DFT results

Mo2GaC MAX phase (space group P63/mmc), -1.6% uniaxial strain along [0001] by r2SCAN -> volume 13.3 Å³ per atom
F6TiZn (space group Fm-3m) by r2SCAN -> volume 14.6 Å³ per atom
Bi2InZn2 (space group I4/mmm) by HSE06 -> theoretical band gap 0.00 eV
Pd2S2SeTe (space group P1) by HSE06 -> theoretical smallest direct gap 1.512 eV